Simulation summary

With r²SCAN, we obtain for an I substitutional on Te in W₃MoSe₆Te₂ (Pmm2, orthorhombic) (substituted fraction x = 1/4) (remark: doubtful: it includes the strain energy of another functional's geometry) an energy of substitution of 1.26 eV. Calculations on a neutral vacancy on the O sublattice in Cr₂VO₄ (Fd-3m, cubic) (supercell size: 28 atoms) with r²SCAN yield a density of states N(E) averaged over approximately EF ± 0.4 eV of 0.336 states/eV per atom, a spin polarization near EF of 83.41 %, a total spin magnetic moment of the cell of 36 μB and a largest on-site spin moment of 3.218 μB. Calculations on an atomically thin sheet of Sb₂Te₃ (R-3m, rhombohedral) (3-layer) with r2SCAN+D3(BJ) yield a calculated band gap Eg of 0.29 eV. When bulk Sb2Te3 (tetradymite, R-3m) is measured, the band gap is 0.3 eV (298 K). With r²SCAN, we obtain for a sheet of Ga2TeS an E_vac − E_CBM of 3.92 eV. With PET-OMat-S (machine-learned potential), we obtain for Nb2W3Mo2 (C2/m) (remark: without LO-TO splitting) a highest phonon wavenumber at q = 0 (without LO–TO splitting) of 263 1/cm. With GGA-PBE, we obtain for RuCoSi2 (P21) a mean atomic volume of 12.2 Å3/atom. With GLLB-SC, we obtain for HfZrO₄ (Pmmn, orthorhombic) a calculated Eg (direct) of 7.396 eV. With GGA-PBEsol, we obtain for BaSrTa₂N₂O₄ (I-42m, tetragonal) a mean atomic volume of 13.4 Å3/atom.